Ge(100)-(2×1), with one SH and one H on each dimer, and every SH on the same side of the row, band of the bend of GeH bonded to three Ge (8 modes per cell), 1.3 nm² cell by r2SCAN+rVV10 (remark: not checked against measurements; this method's intensities are noisy on Si and Ge, and weak ones by twofold or more) => I_IR per cell (E ⊥ surface) 1.7 km/mol
Mo(C6H6)2(g) + 6 CH3CH(CH3)OH(g) → Mo(s) + 6 CH3C(CH3)O(g) + 6 C2H4(g) by CCSD(T) with measured sublimation enthalpies => ΔH_298K for the reaction 3.47 eV
rhombohedral Bi2Te3, H interstitial by r2SCAN+rVV10 => shortest H–Te separation, defect charge +1 1.90 Å, shortest H–Bi separation, defect charge -1 1.84 Å
added Bi atom in a-SiCN:H (H content 39 at.%), charge q = 0, average of all cells by HSE06 on r2SCAN geometries (remark: not checked against measurements; the glass is a bond-switching model; charge or spin leaves the guest in some cells; an electronic state is unsure) => migration energy barrier to a distance of 10 Å, referenced to the lowest site 2.17 eV
elementary step C2H2_ad → 2 CH_ad on Si-terminated Mo5Si3(110) by rev-vdW-DF2 (remark: this method missed its lab check) => activation energy from the adsorbed reactant 1.57 eV, transition-state energy referenced to the vapor-phase reactant -1.15 eV
the reaction CH3CH* → CH2CH* + H* on Ni/Si-terminated NiSi(111) by rev-vdW-DF2 (remark: not checked against measurements) => reaction energy relative to isolated adsorbed species, without coadsorbate interactions -0.65 eV
short-circuited TaN(111)/wz-GaN(0001)/TaN(111) heterostructure with each electrode terminated by its N plane, 8 cation layers thick, TaN (NaCl structure) strained to the film's in-plane lattice, single-domain state, abrupt interfaces, layer 1 on the negative bound-charge side by r2SCAN+rVV10 (remark: not checked against measurements; an electrode reconstructed) => out-of-plane component of the cation–anion relative polar displacement for cation layer 1 0.66 Å, out-of-plane component of the cation–anion relative polar displacement for cation layer 2 0.63 Å, out-of-plane component of the cation–anion relative polar displacement for cation layer 3 0.63 Å, out-of-plane component of the cation–anion relative polar displacement for cation layer 4 0.63 Å, out-of-plane component of the cation–anion relative polar displacement for cation layer 5 0.63 Å, out-of-plane component of the cation–anion relative polar displacement for cation layer 6 0.63 Å
SiH2I2* dissociation to SiHI2* + H* over Si-terminated HfSi(210) (lattice constants b < c < a) by harmonic transition-state theory on rev-vdW-DF2 (remark: this method missed its lab check on barriers; an adsorbate has partly split; it probably has a faster way to split) => common logarithm of the rate constant of the back reaction in s⁻¹ per site, at 300 °C and unit coverages 7.3
wurtzite BeO, oxygen divacancy, most stable configuration of each charge state by DFT-HSE06 (remark: not checked against measurements) => (+2/+1) charge transition level above the VBM at -1.5% hydrostatic volume change 3.871 eV, (+2/+1) charge transition level above the VBM at +1.5% hydrostatic volume change 4.027 eV, ε(+2/+1) − E_VBM at -2% biaxial (001) strain 3.725 eV, ε(+2/+1) − E_VBM at +2% biaxial (001) strain 4.070 eV, thermodynamic transition level (+2/+1) relative to the valence band maximum, uniaxial stress along [100] giving -1% strain, energetically preferred orientation 3.914 eV, thermodynamic transition level (+2/+1) relative to the valence band maximum, uniaxial stress along [100] giving +1% strain, energetically preferred orientation 3.972 eV
amorphous InGaZnO4 of low density (4.75 g/cm³), O atom (bonded to 2 Ga and 1 Zn; 3.34 Å from the defect) at interstitial H (charge -1; as H on metal; nearest metals Zn at 1.6 Å, Zn at 1.7 Å, Ga at 3.7 Å, In at 3.8 Å and Zn at 3.9 Å) by DFT-r2SCAN (remark: such values missed their lab check; a learned potential made the glass; usually not the lowest form at this charge; includes a lasting rearrangement of the glass) => NQCC C_Q for ¹⁷O 5.27 MHz, η_Q 0.72
Al on Ti's site in amorphous Ti35Al15N50, mean over sites by DFT-r2SCAN (remark: not checked against measurements; a learned potential made the glass) => formation energy of the substitutional atom, bulk Al and Ti references 1.07 eV
amorphous Ga-Zn oxide (Ga:Zn = 1:5), O atom (neighbours Ga at 1.83 Å (which has 3 O), Zn at 1.91 Å (4 O), Zn at 1.95 Å (4 O); 2.39 Å from the defect) at an O vacancy (charge +1; the missing O was bonded to 1 Ga and 3 Zn; nearest metals Ga at 1.7 Å, Zn at 1.8 Å, Zn at 2.8 Å, Zn at 2.8 Å and Zn at 3.1 Å) by DFT-r2SCAN (remark: a learned potential made the glass; this form is never the stable one in HSE06) => s contribution to the local spin moment in the PAW sphere 0.006 electrons, p component of the local spin magnetization in the PAW sphere 0.052 electrons
Co [P63/mmc, no. 194], freestanding [0001]-oriented nanowire, 1.05 nm in diameter,, periodic cell containing 33 atoms by r2SCAN on rescaled PBEsol geometries (remark: not checked against measurements) => energy per atom relative to the bulk crystal at 0 K 0.651 eV/atom, surface excess energy based on nominal area at 0 K 2.59 J m⁻²
the reaction Ru(acac)3(g) + 3 HCHO(g) → Ru(s) + 27/4 C2H4(g) + 9/2 CO2(g), acac: acetylacetonate by r2SCAN+rVV10//rev-vdW-DF2 (remark: this method missed its lab check, putting depositions too far uphill) => reaction energy (electronic) 1.37 eV, free energy of reaction, ΔG_r, at 200 °C and a partial pressure of 1 bar for each gas -4.20 eV, free energy of reaction, ΔG_r, at 300 °C and a partial pressure of 1 bar for each gas -5.28 eV, free energy of reaction, ΔG_r, at 400 °C and a partial pressure of 1 bar for each gas -6.34 eV
wurtzite Al0.67Sc0.33N with In on 2.08% of the cation sites, stress-free, one quasi-random Al31Sc16InN48 cell by DFT-PBEsol (remark: the same calculation in r2SCAN+rVV10 missed its lab check) => ε∞ (E ⊥ c) 5.45, ε_∞,∥ 5.77
Ga2O3 with an amorphous structure, O atom (neighbours Ga at 1.82 Å (which has 3 O), Ga at 1.87 Å (5 O), Ga at 1.93 Å (5 O); 6.1 Å from the defect) at an O vacancy holding one H (charge 0; as H on metal; the missing O was bonded to 3 Ga; nearest metals Ga at 1.8 Å, Ga at 1.8 Å, Ga at 1.9 Å, Ga at 3.1 Å and Ga at 3.7 Å) by LAK on r2SCAN geometries (remark: a learned potential made the glass; this form is never the stable one in HSE06) => s contribution to the local spin moment in the PAW sphere 0.007 electrons, p component of the local spin magnetization in the PAW sphere 0.055 electrons